Relaxed structures from a DFT study of interstitial Zr at the Lomer edge dislocation in Si (Fd-3m)

They can include metastable forms and reference structures, such as a clean host or a free molecule. Learned potentials proposed many of the starting structures, and made any amorphous part.

The defect in the dipole's cell (Si560Zr, charge +1, net moment 1 μB), relaxed in r2SCAN:
561
Lattice="19.118 -19.3038 -1.9265 19.1181 19.3038 1.9234 0 0 15.3992" pbc="T T T"
Si 19.237 -17.216 0.019
Si 17.455 -15.776 0.026
Si 21.246 -15.843 0.005
Si 15.89 -11.673 0
Si 19.645 -11.705 0.013
Si 23.471 -11.725 0.002
Si 12.124 -11.553 0
Si 25.447 -10.37 0.001
Si 10.19 -10.291 -0.001
Si 14.046 -10.288 0
Si 17.78 -10.311 0
Si 21.564 -10.323 0.005
Si 8.268 -6.472 -0.001
Si 12.108 -6.47 -0.001
Si 15.817 -6.306 -0.001
Si 19.516 -6.191 -0.001
Si 23.376 -6.166 0
Si 27.3 -6.075 0.011
Si 31.234 -6.057 0.006
Si 10.188 -5.237 -0.001
Si 6.486 -5.021 0
Si 13.89 -5.02 -0.001
Si 17.566 -4.81 -0.001
Si 21.377 -4.803 -0.001
Si 25.261 -4.743 0.002
Si 33.284 -4.748 0.009
Si 29.245 -4.629 0.028
Si 9.007 -1.245 0
Si 11.386 -1.245 0
Si 5.431 -0.762 0.002
Si 14.971 -0.761 -0.001
Si 31.657 -0.776 -0.004
Si 1.58 -0.698 0.005
Si 18.838 -0.706 -0.001
Si 22.704 -0.665 0
Si 36.028 -0.595 0.026
Si 26.639 -0.546 0.007
Si 18.857 -18.582 1.925
Si 21.408 -14.479 1.93
Si 17.606 -14.442 1.949
Si 19.555 -13.075 1.934
Si 23.405 -13.127 1.926
Si 15.822 -12.987 1.924
Si 10.189 -9.01 1.923
Si 14.044 -9.004 1.924
Si 17.774 -8.977 1.925
Si 21.55 -8.937 1.927
Si 25.432 -8.944 1.929
Si 29.297 -8.938 1.928
Si 8.257 -7.746 1.924
Si 12.119 -7.744 1.924
Si 15.886 -7.616 1.925
Si 19.618 -7.555 1.924
Si 23.465 -7.56 1.927
Si 27.352 -7.506 1.936
Si 10.19 -3.991 1.924
Si 6.581 -3.721 1.925
Si 13.8 -3.72 1.924
Si 17.379 -3.455 1.923
Si 21.2 -3.433 1.924
Si 25.139 -3.344 1.925
Si 33.443 -3.343 1.923
Si 8.502 -2.475 1.924
Si 11.879 -2.477 1.925
Si 4.988 -2.094 1.925
Si 15.394 -2.094 1.923
Si 19.187 -2.048 1.924
Si 23.039 -2.018 1.924
Si 35.557 -1.992 1.912
Si 27.031 -1.901 1.93
Si 7.948 1.898 1.926
Si 12.448 1.897 1.924
Si 3.956 2.031 1.929
Si 16.446 2.025 1.924
Si 20.302 2.058 1.924
Si 24.098 2.102 1.925
Si 31.015 2.429 1.912
Si 27.614 2.485 1.926
Si 10.198 3.113 1.925
Si 6.057 3.349 1.926
Si 14.342 3.345 1.924
Si 18.286 3.441 1.924
Si 22.112 3.465 1.924
Si 25.692 3.729 1.925
Si 32.905 3.734 1.92
Si 29.334 3.966 1.913
Si 8.256 7.482 1.926
Si 12.128 7.483 1.924
Si 16.033 7.573 1.924
Si 19.875 7.567 1.923
Si 23.608 7.628 1.923
Si 27.385 7.736 1.918
Si 10.189 8.922 1.926
Si 14.052 8.935 1.924
Si 17.95 8.961 1.923
Si 21.718 8.99 1.923
Si 25.46 9.003 1.92
Si 23.678 12.992 1.924
Si 16.083 13.147 1.917
Si 19.971 13.113 1.925
Si 18.096 14.495 1.94
Si 21.927 14.491 1.925
Si 29.246 -3.166 1.953
Si 31.477 -1.996 1.97
Si 34.585 2.205 2.016
Si 19.206 -17.239 3.848
Si 21.224 -15.858 3.847
Si 17.399 -15.83 3.848
Si 15.886 -11.673 3.849
Si 19.642 -11.707 3.848
Si 23.468 -11.728 3.848
Si 12.119 -11.55 3.849
Si 25.444 -10.376 3.85
Si 10.187 -10.289 3.849
Si 14.043 -10.287 3.849
Si 17.777 -10.312 3.849
Si 21.561 -10.325 3.848
Si 8.269 -6.472 3.849
Si 12.109 -6.47 3.849
Si 15.818 -6.305 3.849
Si 19.519 -6.189 3.848
Si 23.386 -6.16 3.849
Si 31.262 -6.043 3.849
Si 10.188 -5.236 3.849
Si 6.487 -5.022 3.849
Si 13.89 -5.02 3.849
Si 17.569 -4.81 3.848
Si 21.383 -4.802 3.848
Si 33.33 -4.745 3.848
Si 9.001 -1.244 3.849
Si 11.382 -1.243 3.849
Si 5.414 -0.763 3.85
Si 14.971 -0.761 3.848
Si 18.84 -0.706 3.849
Si 22.71 -0.664 3.849
Si 35.907 -0.656 3.848
Si 31.935 -0.56 3.837
Si 7.548 0.548 3.849
Si 12.838 0.547 3.849
Si 3.61 0.674 3.85
Si 16.778 0.672 3.848
Si 20.649 0.715 3.848
Si 24.518 0.768 3.849
Si 28.108 1.243 3.846
Si 10.195 4.573 3.85
Si 14.217 4.742 3.849
Si 18.108 4.811 3.848
Si 21.923 4.821 3.848
Si 25.601 5.028 3.85
Si 33.008 5.031 3.85
Si 29.32 5.222 3.839
Si 12.156 6.036 3.849
Si 16.107 6.171 3.849
Si 19.971 6.201 3.848
Si 23.674 6.316 3.849
Si 27.398 6.46 3.843
Si 31.226 6.478 3.849
Si 21.719 10.325 3.848
Si 25.458 10.287 3.847
Si 14.048 10.369 3.849
Si 17.947 10.355 3.845
Si 16.025 11.741 3.846
Si 19.873 11.746 3.85
Si 23.613 11.678 3.848
Si 22.118 15.848 3.849
Si 18.28 15.888 3.847
Si 20.311 17.26 3.848
Si 27.322 -6.059 3.858
Si 25.275 -4.739 3.85
Si 29.278 -4.611 3.866
Si 1.545 -0.703 3.851
Si 26.65 -0.545 3.851
Si 34.092 0.762 3.851
Si 30.49 1.234 3.851
Si 6.175 4.745 3.851
Si 8.235 6.036 3.85
Si 12.112 11.807 3.856
Si 17.606 -14.443 5.748
Si 18.857 -18.582 5.771
Si 21.407 -14.481 5.765
Si 19.555 -13.076 5.762
Si 23.403 -13.13 5.769
Si 15.822 -12.987 5.773
Si 10.189 -9.01 5.775
Si 14.044 -9.004 5.773
Si 17.775 -8.976 5.773
Si 21.552 -8.937 5.769
Si 25.435 -8.944 5.772
Si 29.305 -8.933 5.772
Si 8.257 -7.746 5.775
Si 12.119 -7.744 5.774
Si 15.886 -7.616 5.773
Si 19.619 -7.555 5.772
Si 23.467 -7.56 5.771
Si 27.356 -7.507 5.772
Si 10.19 -3.991 5.774
Si 6.581 -3.721 5.774
Si 13.8 -3.719 5.774
Si 17.38 -3.455 5.773
Si 21.204 -3.432 5.773
Si 25.149 -3.341 5.772
Si 33.456 -3.346 5.772
Si 29.29 -3.126 5.772
Si 8.502 -2.476 5.774
Si 11.878 -2.476 5.774
Si 4.986 -2.096 5.774
Si 15.394 -2.094 5.773
Si 19.189 -2.049 5.773
Si 23.045 -2.018 5.773
Si 35.562 -2.018 5.772
Si 27.044 -1.897 5.772
Si 31.557 -1.909 5.772
Si 7.942 1.897 5.774
Si 12.447 1.897 5.774
Si 3.943 2.027 5.774
Si 16.446 2.025 5.773
Si 20.301 2.058 5.773
Si 24.096 2.102 5.773
Si 34.521 2.108 5.772
Si 27.617 2.479 5.772
Si 31.001 2.467 5.772
Si 10.195 3.111 5.774
Si 6.049 3.345 5.773
Si 14.341 3.345 5.774
Si 18.286 3.441 5.773
Si 22.11 3.465 5.773
Si 25.694 3.724 5.773
Si 32.916 3.723 5.772
Si 29.314 3.985 5.772
Si 8.255 7.48 5.775
Si 12.129 7.482 5.774
Si 16.034 7.573 5.773
Si 19.874 7.569 5.772
Si 23.607 7.629 5.773
Si 27.386 7.733 5.773
Si 10.189 8.919 5.777
Si 14.054 8.935 5.774
Si 17.95 8.963 5.772
Si 21.717 8.991 5.774
Si 25.46 9.001 5.773
Si 23.68 12.992 5.772
Si 16.105 13.137 5.774
Si 19.969 13.119 5.771
Si 18.102 14.507 5.771
Si 21.927 14.489 5.773
Si 19.236 -17.217 7.677
Si 17.455 -15.777 7.67
Si 21.245 -15.844 7.691
Si 15.889 -11.674 7.698
Si 19.645 -11.706 7.682
Si 23.469 -11.729 7.692
Si 12.124 -11.553 7.697
Si 25.444 -10.377 7.693
Si 10.19 -10.291 7.699
Si 14.046 -10.288 7.697
Si 17.78 -10.312 7.697
Si 21.563 -10.324 7.689
Si 8.269 -6.471 7.699
Si 12.109 -6.47 7.699
Si 15.818 -6.305 7.698
Si 19.52 -6.189 7.697
Si 23.384 -6.162 7.696
Si 27.322 -6.06 7.686
Si 31.262 -6.043 7.695
Si 10.188 -5.236 7.699
Si 6.487 -5.022 7.699
Si 13.891 -5.02 7.698
Si 17.569 -4.81 7.698
Si 21.383 -4.803 7.697
Si 25.274 -4.741 7.694
Si 33.33 -4.745 7.697
Si 29.278 -4.611 7.678
Si 9.001 -1.244 7.698
Si 11.382 -1.243 7.699
Si 5.414 -0.762 7.699
Si 14.971 -0.761 7.698
Si 1.545 -0.703 7.698
Si 18.84 -0.706 7.698
Si 22.71 -0.664 7.697
Si 35.907 -0.656 7.695
Si 31.935 -0.56 7.707
Si 26.65 -0.545 7.694
Si 7.548 0.548 7.699
Si 12.838 0.547 7.698
Si 3.61 0.674 7.699
Si 16.778 0.672 7.698
Si 20.649 0.715 7.697
Si 24.518 0.768 7.697
Si 34.091 0.762 7.693
Si 28.108 1.244 7.698
Si 30.49 1.234 7.694
Si 10.196 4.572 7.698
Si 6.174 4.743 7.697
Si 14.217 4.742 7.699
Si 18.108 4.812 7.698
Si 21.922 4.822 7.698
Si 25.601 5.028 7.695
Si 33.008 5.03 7.694
Si 29.32 5.221 7.706
Si 8.234 6.033 7.698
Si 12.156 6.035 7.698
Si 16.107 6.171 7.698
Si 19.97 6.202 7.698
Si 23.674 6.316 7.696
Si 27.398 6.46 7.702
Si 31.226 6.478 7.695
Si 21.717 10.329 7.698
Si 25.458 10.288 7.698
Si 14.054 10.368 7.698
Si 17.952 10.351 7.699
Si 16.033 11.734 7.699
Si 23.613 11.679 7.698
Si 12.125 11.814 7.698
Si 19.871 11.752 7.698
Si 22.118 15.846 7.698
Si 18.288 15.875 7.698
Si 20.309 17.255 7.698
Si 34.584 2.204 9.528
Si 18.934 -18.534 9.616
Si 21.418 -14.473 9.616
Si 17.635 -14.414 9.591
Si 19.576 -13.055 9.608
Si 23.412 -13.124 9.619
Si 15.83 -12.985 9.624
Si 10.19 -9.011 9.624
Si 14.045 -9.006 9.623
Si 17.777 -8.977 9.621
Si 21.547 -8.944 9.619
Si 25.431 -8.947 9.615
Si 29.297 -8.939 9.616
Si 8.258 -7.746 9.624
Si 12.12 -7.745 9.623
Si 15.887 -7.618 9.622
Si 19.619 -7.556 9.621
Si 23.462 -7.565 9.618
Si 27.351 -7.508 9.608
Si 10.19 -3.991 9.623
Si 6.581 -3.721 9.623
Si 13.8 -3.72 9.623
Si 17.379 -3.456 9.622
Si 21.2 -3.434 9.621
Si 25.139 -3.345 9.619
Si 33.442 -3.343 9.621
Si 29.245 -3.166 9.591
Si 8.502 -2.475 9.623
Si 11.879 -2.477 9.623
Si 4.988 -2.094 9.624
Si 15.394 -2.094 9.623
Si 19.187 -2.049 9.622
Si 23.039 -2.018 9.621
Si 31.477 -1.996 9.575
Si 35.556 -1.992 9.631
Si 27.03 -1.902 9.614
Si 7.948 1.898 9.622
Si 12.448 1.897 9.623
Si 3.956 2.03 9.62
Si 16.447 2.025 9.623
Si 20.302 2.058 9.622
Si 24.097 2.102 9.621
Si 31.015 2.428 9.633
Si 27.614 2.485 9.618
Si 10.198 3.112 9.623
Si 6.057 3.348 9.622
Si 14.342 3.345 9.623
Si 18.286 3.441 9.623
Si 22.111 3.465 9.622
Si 25.692 3.729 9.62
Si 32.905 3.734 9.624
Si 29.334 3.966 9.632
Si 8.255 7.48 9.62
Si 12.129 7.482 9.623
Si 16.035 7.573 9.624
Si 19.875 7.568 9.624
Si 23.608 7.628 9.621
Si 27.385 7.736 9.627
Si 10.19 8.919 9.62
Si 14.054 8.934 9.623
Si 17.95 8.963 9.625
Si 21.718 8.991 9.622
Si 25.46 9.003 9.625
Si 23.679 12.993 9.622
Si 16.105 13.137 9.623
Si 19.969 13.119 9.626
Si 18.102 14.507 9.626
Si 21.927 14.49 9.623
Si 19.283 -17.206 11.548
Si 21.276 -15.834 11.548
Si 17.567 -15.699 11.548
Si 15.894 -11.671 11.548
Si 19.642 -11.71 11.547
Si 23.471 -11.727 11.546
Si 12.124 -11.552 11.548
Si 25.447 -10.371 11.545
Si 10.191 -10.291 11.549
Si 14.047 -10.288 11.548
Si 17.783 -10.309 11.548
Si 21.562 -10.326 11.547
Si 8.269 -6.472 11.549
Si 12.109 -6.47 11.548
Si 15.817 -6.307 11.548
Si 19.516 -6.191 11.546
Si 23.375 -6.168 11.544
Si 27.299 -6.076 11.533
Si 31.234 -6.058 11.538
Si 10.188 -5.237 11.548
Si 6.487 -5.022 11.548
Si 13.89 -5.021 11.548
Si 17.566 -4.811 11.547
Si 21.377 -4.804 11.546
Si 25.26 -4.745 11.541
Si 33.283 -4.748 11.536
Si 29.245 -4.63 11.515
Si 9.007 -1.245 11.548
Si 11.386 -1.244 11.549
Si 5.43 -0.762 11.547
Si 14.971 -0.761 11.547
Si 31.658 -0.777 11.549
Si 1.579 -0.698 11.544
Si 18.838 -0.706 11.547
Si 22.704 -0.665 11.546
Si 36.028 -0.596 11.518
Si 26.638 -0.546 11.538
Si 7.559 0.55 11.548
Si 12.839 0.547 11.548
Si 3.634 0.682 11.548
Si 16.777 0.672 11.547
Si 20.646 0.715 11.547
Si 24.512 0.767 11.544
Si 34.354 1.031 11.515
Si 30.46 1.185 11.548
Si 28.083 1.254 11.547
Si 10.198 4.573 11.548
Si 6.181 4.746 11.546
Si 14.218 4.742 11.549
Si 18.11 4.811 11.548
Si 21.926 4.82 11.548
Si 25.603 5.029 11.545
Si 8.238 6.037 11.547
Si 12.157 6.036 11.548
Si 16.108 6.171 11.549
Si 19.973 6.2 11.548
Si 23.676 6.317 11.547
Si 31.233 6.478 11.546
Si 21.719 10.325 11.548
Si 25.456 10.29 11.548
Si 14.048 10.369 11.548
Si 19.873 11.746 11.546
Si 23.612 11.68 11.547
Si 12.111 11.806 11.54
Si 22.117 15.848 11.547
Si 18.28 15.888 11.55
Si 20.31 17.261 11.548
Si 33.016 5.029 11.552
Si 29.329 5.218 11.554
Si 27.403 6.456 11.552
Si 17.947 10.355 11.552
Si 16.024 11.741 11.552
Si 18.934 -18.533 13.48
Si 21.418 -14.472 13.479
Si 17.636 -14.414 13.504
Si 19.576 -13.054 13.487
Si 23.413 -13.122 13.475
Si 15.83 -12.984 13.472
Si 10.19 -9.011 13.473
Si 14.045 -9.005 13.473
Si 17.777 -8.977 13.474
Si 21.548 -8.943 13.474
Si 25.433 -8.942 13.472
Si 29.297 -8.936 13.472
Si 8.258 -7.746 13.474
Si 12.12 -7.744 13.473
Si 15.887 -7.617 13.473
Si 19.619 -7.555 13.473
Si 23.462 -7.563 13.472
Si 27.354 -7.5 13.472
Si 10.193 -3.992 13.473
Si 6.589 -3.722 13.474
Si 13.801 -3.721 13.473
Si 17.375 -3.456 13.472
Si 21.188 -3.437 13.472
Si 25.102 -3.356 13.471
Si 33.273 -3.384 13.472
Si 29.082 -3.242 13.471
Si 8.508 -2.475 13.473
Si 11.881 -2.477 13.474
Si 5.003 -2.091 13.474
Si 15.392 -2.094 13.473
Si 31.222 -2.121 13.473
Si 19.181 -2.049 13.473
Si 23.02 -2.019 13.472
Si 35.772 -1.958 13.472
Si 26.966 -1.897 13.471
Zr 33.601 -0.527 13.472
Si 7.957 1.899 13.474
Si 12.451 1.897 13.473
Si 3.977 2.032 13.474
Si 16.449 2.025 13.473
Si 20.306 2.058 13.473
Si 24.107 2.1 13.473
Si 34.739 2.315 13.472
Si 31.042 2.392 13.472
Si 27.623 2.493 13.472
Si 10.203 3.113 13.473
Si 14.344 3.345 13.473
Si 6.07 3.351 13.473
Si 18.289 3.441 13.473
Si 22.118 3.464 13.473
Si 25.698 3.734 13.472
Si 32.934 3.714 13.472
Si 29.365 3.953 13.472
Si 8.255 7.481 13.473
Si 12.128 7.483 13.473
Si 16.033 7.573 13.474
Si 19.875 7.567 13.473
Si 23.608 7.628 13.473
Si 27.384 7.738 13.472
Si 10.188 8.922 13.472
Si 14.052 8.935 13.473
Si 17.95 8.961 13.474
Si 21.718 8.99 13.473
Si 25.459 9.005 13.472
Si 23.678 12.993 13.472
Si 16.082 13.147 13.48
Si 19.971 13.113 13.472
Si 18.096 14.495 13.457
Si 21.926 14.492 13.472
Si 7.559 0.55 15.399
Si 12.839 0.547 15.399
Si 3.635 0.682 15.4
Si 16.778 0.672 15.398
Si 20.646 0.715 15.398
Si 24.513 0.766 15.4
Si 34.355 1.031 15.429
Si 30.46 1.186 15.396
Si 28.083 1.255 15.396
Si 10.198 4.573 15.399
Si 6.181 4.747 15.4
Si 14.218 4.742 15.398
Si 18.109 4.811 15.398
Si 21.926 4.82 15.398
Si 25.604 5.028 15.399
Si 33.016 5.029 15.391
Si 29.329 5.217 15.39
Si 8.238 6.037 15.399
Si 12.156 6.036 15.398
Si 16.108 6.171 15.398
Si 19.973 6.2 15.398
Si 23.676 6.316 15.398
Si 27.404 6.456 15.393
Si 31.233 6.478 15.397
Si 21.717 10.326 15.397
Si 25.455 10.291 15.397
Si 14.045 10.369 15.398
Si 17.947 10.353 15.398
Si 16.023 11.737 15.398
Si 19.87 11.747 15.398
Si 23.611 11.681 15.397
Si 12.111 11.812 15.398
Si 18.37 15.826 15.398
Si 22.139 15.845 15.398
Si 20.345 17.269 15.398
